DFT results

## (110)-oriented Ti$_2$NbSb surface (P4/mmm)
GGA-PBEsol results
work function: 4.30 eV

## (111)-oriented La$_2$GaP surface (Cmcm)
r²SCAN results
work function: 3.01 eV

## (001)-oriented Sc$_6$SbSe$_4$ surface (Cmcm)
GGA-PBEsol results
work function: 2.60 eV

## (0001)-oriented Co$_2$Ga$_3$ surface (P-3m1), NM calculation
DFT-LDA results
work function: 4.82 eV

## (101)-oriented Sc$_2$SbS surface (Pnma)
r²SCAN results
work function: 3.70 eV

## (001)-oriented Y$_3$SiTe$_2$ surface (Immm)
r²SCAN+rVV10 results
work function: 3.19 eV

## (110)-oriented Ta$_3$Sb surface (Pm-3n)
r²SCAN results
work function: 4.26 eV

## Sn3Te (P4/mmm), (001) surface
r²SCAN+rVV10 results
work function: 4.35 eV

## (001)-oriented AuSi surface (Cmcm)
r²SCAN results
work function: 5.17 eV

## (101)-oriented HfCoGe surface (Pnma)
r²SCAN results
work function: 3.74 eV

## (100)-oriented Sc$_5$Rh surface (C2/m)
r²SCAN results
work function: 3.10 eV

## (001)-oriented TiFe$_2$B$_4$ surface (Immm)
r²SCAN results
work function: 4.06 eV

## TlSc4S3 (P63/mmc), (10-12) surface
r²SCAN results
work function: 3.43 eV

## (102)-oriented TbCuAsH surface (P4/nmm)
r²SCAN results
work function: 3.46 eV

## (10-10)-oriented Li$_3$MgGa$_2$ surface (P6$_3$/mmc)
r²SCAN results
work function: 3.08 eV

## (11-1)-oriented Y$_5$Te$_8$ surface (C2/m)
r²SCAN+rVV10 results
work function: 5.49 eV